DFT results

## Mg2Ir5AlB2 (space group P4/mbm)
LDA results
density of states within about 0.4 eV of the Fermi level: 0.307 states/eV per atom

## CrNi4 (space group I4/m), (001) surface, 5.2 Å film
PBEsol+DMFT results
largest lasting moment of a d shell in the paramagnet: 4.508 μB
largest instantaneous moment of a d shell: 4.570 μB

## In4Ga2SbP5 (space group C2)
HSE06 results
remark: doubtful: it includes the strain energy of another functional's geometry
energy of formation: -0.32 eV per atom

## Hf2O, thin (001)-oriented layer, ~8 Å thick, outermost Hf replaced by Zr
HSE06 results
computed band gap: 0.00 eV

## (100) tetragonal cesium strontium chloride surface, d_slab = 11.6 Å
HSE12s results
electron affinity: 1.86 eV

## HfWRuC (space group P-6m2), neutral C vacancy defect, 32-site supercell
vdW-DF-C09 results
density of states within about 0.4 eV of the Fermi level: 0.609 states/eV per atom

## Hf6PdGa2 (space group P-62m), (10-10) surface, 6.7 Å film
r²SCAN results
mean distance to the nearest neighbour: 2.804 Å
distance between the film's outermost nuclei: 5.291 Å
shortest distance between two atoms: 2.716 Å

## AlB2-type TiB2 (space group P6/mmm), Ga substituting for Ti, 1 in 8
MS1 results
density of states within about 0.4 eV of the Fermi level: 0.138 states/eV per atom

## Hf2TaNbN2 (space group P4mm)
r²SCAN results
density of states within about 0.4 eV of the Fermi level: 0.446 states/eV per atom
energy of mixing from HfNbN and HfTaN in the P4/nmm structure: -0.229 meV/atom

## V11Fe (space group C2/m), neutral vanadium vacancy defect (site 2 of 5), 24-atom cell, Fe-rich growth conditions
HSE06 results
remark: doubtful: it includes the strain energy of another functional's geometry
defect formation energy: 2.93 eV

## FeCo3Ge (space group Cmcm)
SevenNet-l3i5 (machine-learned potential) results
remark: without LO-TO splitting
top optical phonon: 301 cm⁻¹

## CuZnF5 (space group C2/c), O dopant on a F site (site 1 of 3), site fraction 1/20
vdW-DF2 results
remark: not the ground state
net spin moment of the cell: 4.945 μB
largest spin moment on one atom: 0.982 μB

## (100) Ag2Al surface (space group C2/c), d_slab = 3.5 Å
HSE06 results
computed band gap: 0.00 eV

## Mg2RuPt9 (space group P4/mmm), Pd dopant on a Ru site, site fraction 1/4
HSE12s results
density of states within about 0.4 eV of the Fermi level: 0.647 states/eV per atom

## TaNbCN (space group R-3m), Bi dopant on a Nb site, site fraction 1/8
r²SCAN results
density of states within about 0.4 eV of the Fermi level: 0.286 states/eV per atom

## CrNiP (space group P-62m), neutral Ni antisite on the Cr site, 27 atoms per supercell, pure elements as reference
MACE-MPA-0 (machine-learned potential) results
defect formation energy: 0.12 eV